First-principles data

Crystal  Symmetry  System  Theory  Remark  Result
beta-gallium oxide  C2/m  Mg$_{\mathrm{Ga}}$–Ga$_{\mathrm{i}}$, charge +2, on the Ga site with 4 O at 1.84 to 1.87 Å and the Ga site with 6 O at 1.94 to 2.07 Å  DFT (r2SCAN)  such values missed their lab check, which had only other elements  initial-state Ga 2p binding-energy shift from the perfect crystal (one atom 1.1 Å from the defect's centre) 1.48 eV; initial-state Ga 2p binding-energy shift from the perfect crystal (one atom 2.0 Å from the defect's centre) 1.22 eV; initial-state Ga 2p binding-energy shift from the perfect crystal (one atom 4.2 Å from the defect's centre) 1.21 eV
InAs (F-43m) with Sn on 1.56% of the In sites (2.8×10²⁰ cm⁻³)  -  periodic array of neutral dopants, at the undoped r2SCAN+rVV10 lattice, no spin-orbit coupling  DFT (r2SCAN)  not checked against measurements  number of free electrons per dopant 1
a-InGaZnO (In:Ga:Zn = 5:1:3)  -  Zn atom (bonded to 4 O; 2.55 Å from the defect) at interstitial H (charge +1; as a hydroxyl; nearest metals Zn at 2.3 Å, Zn at 2.6 Å, In at 2.6 Å, In at 2.6 Å and Ga at 2.8 Å)  HSE06 on r²SCAN geometries  such values missed their lab check; a learned potential made the glass  quadrupole coupling C_Q of ⁶⁷Zn -21.5 MHz
gas-phase dissociation Nb(vinyl)F4⁺ → Nb(vinyl)F3 + F⁺  -  -  ωB97M-V//ωB97X-D3(BJ)  not checked against measurements  dissociation energy at 0 K 12.96 eV
ZnO (zinc oxide)  -  N$_{\mathrm{O}}$–V$_{\mathrm{Zn}}$, charge 0, spin 1/2, about C1 symmetry, nucleus: Zn with 3 O at 1.96 to 1.99 Å and 1 N at 1.99 Å, 1.99 Å from the atom with the most spin  DD-PBE0 on HSE06 geometries  this charge is never the stable one; the isotropic part lacks core polarization  isotropic ⁶⁷Zn hyperfine coupling a -13.4 MHz; axial ⁶⁷Zn hyperfine coupling b (A∥ = a + 2b) 2.39 MHz
low-density amorphous InGaZnO$_4$ (5.24 g/cm³)  -  O atom (bonded to 2 In and 2 Zn; 3.83 Å from the defect) at an O vacancy (charge +2; the missing O was bonded to 2 In and 2 Zn; nearest metals In at 2.0 Å, Zn at 2.2 Å, Zn at 2.3 Å, Ga at 3.4 Å and Ga at 3.8 Å)  DFT (r2SCAN)  not checked against measurements; a learned potential made the glass; includes a lasting rearrangement of the glass; without the cell's charged background, about 0.2 eV higher per unit of positive charge; with the core hole its sign may differ  initial-state O 1s binding-energy shift (relative to its element's mean in the defect-free film) 0.00 eV; initial-state O 1s binding-energy shift (relative to the same atom without the defect) 0.29 eV
WOCl$_4$(C$_2$H$_4$)⁻(g) → WCl$_4$(C$_2$H$_4$)⁻(g) + O(g)  -  -  ωB97M-V//ωB97X-D3(BJ)  not checked against measurements  dissociation energy at 0 K 6.07 eV
CHCHCHCHCCCHCH adsorbed at the (011) face of IrSi with Si termination (axis convention b < a < c)  -  -  optB88-vdW//rev-vdW-DF2  the same calculation in rev-vdW-DF2 missed its lab check  formation energy (against CH4(g) and H2(g)) 9.35 eV